Computed values

amorphous SiO2 with 4.1×10¹⁴ OH/cm², reaction O-[C3H9Si]* + Hf(NEtMe)4 → O-Hf(NEtMe)3* + [C3H9Si]NEtMe (Hf(NEtMe)4 = tetrakis(ethylmethylamido)hafnium) at a full inhibitor layer of (dimethylamino)trimethylsilane (bound by SiMe3(NMe2) + H* → SiC3H9* + C2H7N; 2.8 per nm²), 1.45 nm² cell
functional: r2SCAN+rVV10
remark: not checked against measurements; a higher saddle may lie on the way; from a constrained structure, not a true saddle; one patch of a glass that a learned potential made; the slab has a lower form
transition-state energy relative to the separated reactants: 1.86 eV
activation barrier from the adsorbed state: 2.60 eV